Calculated properties

DFT-LDA gives a nanosheet of In₂Te₃ (indium(III) telluride) (+1.5% biaxial strain in its plane) an E_vac − E_F of 5.6 eV.

GFN1-xTB (tight binding) gives fluorite-type cobalt disilicide a modulus of rigidity (Hill average) of 44.51 GPa, an E_Hill of 123.0 GPa, a C11 of 218.4 GPa, a C12 of 151.1 GPa and a C44 of 53.67 GPa. In experiments on it, the Young's modulus is 160 GPa, the C11 is 225 GPa (single crystal, 298 K, ultrasonic), the C12 is 138 GPa (single crystal, 298 K, ultrasonic) and the C44 is 84 GPa (single crystal, 298 K, ultrasonic).

DFT-LDA predicts that SnSi₂ (Fm3̄m) has a V/N of 22 Å³ per atom.

SevenNet-l3i5 (machine-learned potential) gives Hf3Zr2C4N (R3m) an enthalpy of formation of -1.1 eV atom⁻¹.

r²SCAN predicts that Cu3AsSe4 (I-42m) (+2% biaxial strain in the (001) plane, other dimensions held) has an electronic density of states near the Fermi level (within about 0.2 eV) of 0.303 states/eV per atom, a strain energy per atom of 7.121 meV/atom and an average in-plane normal stress (+ tensile, − compressive) of 2.673 GPa.

GGA-PBEsol gives SnCdGe2As4 (Cm) a V/N of 24 Å³ per atom.

GGA-PBEsol predicts that Ge₂HfN₄ (Pm) (+1.5% biaxial strain in the (010) plane) has a calculated minimum direct energy gap of 1.425 eV.

SevenNet-0 (machine-learned potential) gives Hf₂SnBaO₆ (P4/mmm) (remark: without LO-TO splitting) a highest Γ-point phonon frequency of 739 cm-1.

DFT-LDA gives GaBP₂ (P4̄m2) a modulus of rigidity (Hill average) of 83.83 GPa, an E_Hill of 205.3 GPa, a C11 of 240.1 GPa, a C12 of 40.55 GPa, a C13 of 79.86 GPa and a C33 of 240.3 GPa.

r²SCAN predicts that HfAg3 (P63/mmc) (on the lattice of HfPd3) has an electronic density of states near the Fermi level (within about 0.4 eV) of 0.863 states/eV per atom.

GGA-PBEsol gives ordered Ti₀.₅Zr₀.₅N (P6̄m2) a V/N of 11 Å³ per atom.

r²SCAN gives SrLaZnTaO6 (F-43m) a calculated electronic band gap of 3.2 eV.

mBJ predicts that La2FeCoO6 (P-1) (+3% uniaxial strain along [100]) has a calculated electronic band gap of 1.6 eV.

PET-OMAD-S (machine-learned potential) gives Cd6SeSTe4 (P3) (-2.4% uniaxial strain along [1-100]) a strain energy per atom of 2.208 meV/atom and a uniaxial tensile stress (negative in compression) of -0.948 GPa.

GGA-PBE predicts that SnZnSe₂ (Pm) has a V/N of 28 Å³ per atom.

DFT-LDA gives Mg3Sb2 (P-3m1) (+0.8% uniaxial strain along [0001]) a strain energy per atom of 0.375 meV/atom and a uniaxial tensile stress (negative in compression) of 0.612 GPa.